First-principles data

| compound | symmetry | case | functional | remark | magnetic moment [μB/atom] |
|---|---|---|---|---|---|
| W2MoReSe8 | P3m1 | - | r²SCAN+rVV10 | - | 0.08 |
| CsMnCl3 (caesium manganese chloride) | R-3m | uniaxially strained by +1.5% along [1-100] | DFT (PBE) | not the ground state | 1.00 |
| Pb2CoMgO4 | P4/mmm | - | DFT (PBE) | - | 0.08 |
| FeCoNi2B4 | Pmm2 | shear strain of +3% between the [100] and [010] directions | DFT (PBE) | - | 0.16 |
| GdCoAgB2 | I-4m2 | external pressure of 16 GPa | rSCAN | - | 1.62 |
| pyrophanite (manganese metatitanate) | R-3 | ε_biax = -4.5% in the (0001) plane | DFT (PBEsol) | - | 0.00 |
| Ti3Ag | Pm-3m | ε_biax = +2% in the (001) plane, all other strains zero | DFT (PBE) | doubtful | 0.28 |
| CrTaC2 | P4/mmm | - | DFT (PBEsol) | - | 0.49 |
| CoSO4 (cobalt sulphate) | Cmcm | ε_biax = +2.4% in the (100) plane | DFT (PBE) | - | 0.50 |
| AuCrO2 | R-3m | - | PBE0 | not the ground state | 0.75 |
| K2NiAs2O7 | P21212 | - | r2SCAN meta-GGA | - | 0.17 |
| WVS4 | P-6m2 | - | optB86b-vdW | - | 0.12 |
| Pd3Fe2PtO8 | P-1 | - | r2SCAN meta-GGA | - | 0.69 |
| Zr2VWSe8 | - | 2D sheet | DFT-LDA | not the ground state; doubtful | 0.13 |
| CaCoV3O10 | P-1 | - | PBE+U | - | 0.00 |
| Cs2InTiH6 | Fm-3m | - | LDA (VWN) | - | 0.10 |